Simulation summary

Formula	Symmetry	Case	Functional	Remark	Result
rhombohedral YScAl2N4	R3m	-1.6% (10-10) biaxial strain	PBEsol	-	energy relative to the unstrained structure 7.953 meV per atom; average in-plane normal stress (+ tensile, − compressive) -7.575 GPa
orthorhombic InAlAsSb	Pmm2	0.5 GPa	PBEsol on HSE06 bands + SOC	-	one-third of the trace of the electron mobility tensor at 300 K 3310 cm2/V·s; orientation-averaged mobility of holes at 300 K 673.6 cm2/V·s
cubic Ti2NbCu	Fm-3m	-	r²SCAN	-	ΔHf 0.03 eV per atom
CaS3	Aea2	-0.75% biaxial strain in the (001) plane	GAM	-	average ε∞ 5.004; long-wavelength refractive index n∞ averaged over polarisation directions 2.237
TiAgSn	F-43m	-	LDA	not the ground state	density of states within about 0.2 eV of the Fermi energy 1.469 states/eV per atom; mean Fermi velocity ⟨vF⟩ 1.860 10⁵ m/s; spin polarisation in the vicinity of the Fermi level 28.69 %; maximum atom-resolved spin moment 0.221 Bohr magnetons
orthorhombic YCo2SiAs	Fmm2	-	r²SCAN	-	unit-cell edge length a 5.592 Å; lattice constant b 5.601 Å; lattice parameter c 9.621 Å; theoretical density 6.827 g/cc; average nearest-neighbor distance ⟨dNN⟩ 2.425 Å; average bond length from Si to its 5 closest atoms 2.303 Å
cubic Lu3TlC	Pm-3m	-	PBEsol	without LO-TO splitting	top zone-centre optical mode 386 cm⁻¹
trigonal Fe2Co	P-3m1	+1.5% (0001) biaxial strain	PBEsol	-	density of states within about 0.2 eV of the Fermi energy 0.447 states/eV per atom; spin polarisation in the vicinity of the Fermi level -15.15 %; maximum atom-resolved spin moment 2.710 Bohr magnetons; energy relative to the unstrained structure 7.133 meV per atom; average in-plane normal stress (+ tensile, − compressive) 6.711 GPa
PbSi4C	Imm2	-3.6% uniaxial strain along [010], other dimensions held	mBEEF	doubtful	energy relative to the unstrained structure 15.04 meV per atom
orthorhombic TiPS	Immm	-	HSE06	-	atomic volume 15.1 Å^3/atom
rhombohedral Hg3Sn2Se4Te	R3m	-	r2SCAN+rVV10	-	computed band gap 0.00 eV
monoclinic Sn7Ge6Pb3	Pm	-	optB88-vdW	-	density of states within about 0.4 eV of the Fermi energy 0.142 states/eV per atom
orthorhombic ordered CaS0.2Se0.8	Immm	-	r²SCAN	-	theoretical density 3.568 g/cc; average nearest-neighbor distance ⟨dNN⟩ 2.924 Å; unit-cell edge length a 4.160 Å; lattice constant b 5.892 Å; lattice parameter c 20.82 Å; average distance from the Ca site to its 6 nearest neighbors 2.944 Å
MgHf2Au3	P4/mmm	at 10 GPa	N12	-	density of states within about 0.2 eV of the Fermi energy 0.702 states/eV per atom
rhombohedral Rh4Bi4Se3S	R3	+0.8% [11-20] uniaxial strain	r²SCAN	-	lowest zone-center optical phonon frequency (negative if imaginary) 78.99 cm⁻¹
trigonal Hg2Zn2S3Se	P3m1	-	PBEsol	-	elastic constant C44 16.03 GPa; Voigt-Reuss-Hill Poisson ratio ν_VRH 0.358; speed of sound (longitudinal, polycrystalline) 3.725 km s⁻¹; aggregate shear-wave velocity VS 1.750 km s⁻¹; ΘD (elastic) 206.5 K